[r2SCAN with HSE06 band edges] matlockite-type neodymium oxychloride, substitutional F impurity at the O site (remark: 4f levels left out): transition level above valence band (+1/0) = 5.62 eV, transition level below conduction band (+1/0) = 0.45 eV
[r2SCAN with HSE06 band edges] SrCuScSe2S in Cmcm, substitutional Mg impurity at the Sc site: transition level above valence band (0/-1) = 0.02 eV, transition level below conduction band (0/-1) = 1.59 eV